With PBE+D3(BJ), we obtain for V_{W}^0 (site 2 of 3) in W2S3Se (P-6m2, no. 187) (36-atom host supercell, chemical potentials taken from the elemental phases) a defect formation energy of 5.3 eV.
Calculations on a two-dimensional crystal of In3AlGa2S3Se3 (Cm, no. 8) (3-layer-thick film) with PBE+D3(BJ) yield a cleavage energy of 0.3 J/m².